Compound & Space group & Method & Result \\
\hline
CaMg₁₄TiO₁₆ & Pmmm & r²SCAN+U & electron density-of-states effective mass 0.37 m0; effective conduction band density of states (300 K) 5.5e+18 per cm³; energy offset of the next same-spin conduction band 0.55 eV; hole density-of-states effective mass 21 m0; N_v at 300 K 2.4e+21 per cm³; energy separation to the next valence band of the same spin 0.10 eV \\
KTlTaBr6 & P-31c & r²SCAN+rVV10 & formation energy per atom -1.17 eV atom⁻¹ \\
ScPd₂In₄ & P4/mmm & r²SCAN & unscreened Drude plasma frequency ħω_p 4.53 eV; unscreened plasma energy (minimum over polarisation directions) 4.13 eV; position of the lowest plasmon resonance 11.98 eV; localized surface plasmon resonance quality factor −ε_1/ε_2 at 633 nm 0.19; solar absorptance of an opaque sample 42 %; light transmittance τ_v of a 10 nm layer 30 % \\
Nb2FeSi3 & P63/mmc & r²SCAN & mean atoms-in-molecules (AIM) basin volume for Nb 13.7 Å^3; mean atoms-in-molecules (AIM) basin volume for Fe 12.1 Å^3; mean atoms-in-molecules (AIM) basin volume for Si 13.1 Å^3 \\
MgZn₂Mn₃O₈ & P1 & r²SCAN+U shifted to the HSE06 gap & computed blueshift of the absorption onset from the bandgap 0.18 eV; E_onset (direct absorption, α = 10/μm) 3.97 eV; absorption coefficient at 589 nm from direct transitions 0.00 per μm; theoretical maximum power conversion efficiency of a 0.5 μm thick solar cell from direct absorption 9.4 % \\
YPtGe & Pnma & r²SCAN & worst-axis resistivity scaling figure of merit ρ_0 × λ 25.7 ×10⁻¹⁶ Ω m² \\
LaPtGa₂Ge & I4mm & r²SCAN & unscreened Drude plasma frequency ħω_p 4.12 eV; position of the lowest plasmon resonance 14.45 eV; solar absorptance of an opaque sample 43 %; light transmittance τ_v of a 10 nm layer 21 %; width of the hyperbolic region 0.00 eV; average interband contribution to Im(ε) in the 800–2500 nm range 34 \\
Y2GaAlC & P4/mmm & r²SCAN & imaginary part of the dielectric constant due to interband transitions at 3 eV 12; imaginary part of the dielectric constant due to interband transitions at 5 eV 5.8 \\